First-principles data

Task: estimate the PBEsol result for InO3Sc (P6_3/mmc, #194).
Answer: Voigt–Reuss–Hill shear modulus 60.85 GPa, VRH Young's modulus 162.6 GPa, C11 265.1 GPa, C12 171.8 GPa and C13 93.92 GPa

Task: estimate the CHGNet 0.3.0 (machine-learned potential) result for AlO4V (P2/c, #13) (remark: doubtful: the cell is unstable against strain in DFT).
Answer: Voigt–Reuss–Hill shear modulus 46.05 GPa, VRH Young's modulus 127.5 GPa, Poisson's ratio (Voigt–Reuss–Hill average) 0.385, longitudinal sound velocity v_l (polycrystalline) 7.687 km s⁻¹, v_t (polycrystal) 3.330 km s⁻¹ and Debye temperature from elastic wave velocities 529.6 K